DFT results

| Compound | Symmetry | Functional | Wavenumber of the most intense infrared band [1/cm] | Intensity of the strongest infrared line [km/mol] | Total infrared intensity [km/mol] | Highest polar longitudinal optical phonon frequency [1/cm] |
|---|---|---|---|---|---|---|
| Ba2Ca2Bi2Se | I4/mmm, tetragonal | r2SCAN+rVV10 and r2SCAN | 71 | 436 | 1812 | 342 |
| MgInGaF6 | P312, trigonal | r2SCAN | 423 | 1009 | 2348 | 559 |
| Ba2TiO4 | P21/c | r2SCAN | 701 | 1110 | 5123 | 822 |
| Ca5SnTe6 | C2/m, monoclinic | r2SCAN+rVV10 and r2SCAN | 161 | 820 | 3520 | 221 |
| Mn2O(PO4) | Pnma, orthorhombic | r2SCAN+U and HSE06 | 943 | 988 | 6443 | 1208 |
| HgCdTe2 | Cm | r2SCAN+rVV10 and r2SCAN | 123 | 135 | 564 | 158 |
| Ba2ZnS3 | Pnma, orthorhombic | r2SCAN+rVV10 and r2SCAN | 177 | 723 | 2067 | 320 |
| LaTiSiO5 | C2/c | r2SCAN+U and HSE06 | 574 | 1556 | 7746 | 982 |
| CdAlSbS | R3m, rhombohedral | r2SCAN+rVV10 and r2SCAN | 413 | 454 | 1303 | 447 |
| CaMn2O2(PO4)2 | Fddd | r2SCAN+U and HSE06 | 471 | 6857 | 25018 | 1143 |
| CuSnF6 | P-1, triclinic | r2SCAN and HSE06 | 541 | 484 | 1850 | 656 |
| Sr3ScP3 | Pnma, orthorhombic | r2SCAN+rVV10 and r2SCAN | 315 | 665 | 3725 | 365 |
| Na2Ca3Si3O10 | C2/c | r2SCAN | 918 | 1625 | 10396 | 1061 |
| KHCO3 | P21/c | r2SCAN+rVV10 and r2SCAN | 2859 | 2840 | 5814 | 3003 |
| AlSe | P63mc, hexagonal | r2SCAN+rVV10 and r2SCAN | 298 | 334 | 464 | 461 |
| CaAu2(SO4)4 | C2/m, monoclinic | r2SCAN | 860 | 5073 | 14724 | 1351 |
| SrAg2Se2 | P-3m1, trigonal | r2SCAN+rVV10 and r2SCAN | 140 | 448 | 756 | 191 |
| double perovskite Ba2ErSbO6 | - | r2SCAN | 614 | 2971 | 8130 | 711 |
| Mg2InVO6 | R3 | r2SCAN | 474 | 2400 | 10684 | 772 |
| NiCr3(PO4)4 | Pm | r2SCAN+U and HSE06 | 1201 | 2700 | 22077 | 1302 |
| Pb2UTeO8 | P21/c | r2SCAN | 730 | 1958 | 11560 | 825 |
| Ag3Ga2AlSe6 | I-4, tetragonal | r2SCAN | 351 | 630 | 2372 | 363 |
| NiV(PO4)2 | P21/m, monoclinic | PBEsol+U | 892 | 2429 | 12080 | 1269 |
| alpha-Y2Si2O7 | P-1, triclinic | r2SCAN | 843 | 539 | 8868 | 1083 |
| KMoP2O7 | P21/c, monoclinic | r2SCAN+U and HSE06 | 1160 | 1286 | 8382 | 1279 |
| Rb4B9S9 | P-1, triclinic | r2SCAN | 934 | 743 | 4613 | 1018 |
| Ca3UO6 | P21/c, monoclinic | r2SCAN | 502 | 1309 | 8063 | 700 |
| MgCdSe2 | Cm, monoclinic | r2SCAN+rVV10 and r2SCAN | 286 | 195 | 877 | 322 |
| GaAlTeO6 | P42nm, tetragonal | r2SCAN | 517 | 2040 | 6958 | 824 |
| Zn2SiO4-III | - | r2SCAN | 895 | 777 | 3950 | 1031 |
| AsPO4 | Pnma | r2SCAN+rVV10 and r2SCAN | 904 | 1560 | 5231 | 1268 |
| CsVOF3 | Pbam | r2SCAN+U and HSE06 | 472 | 419 | 2020 | 1045 |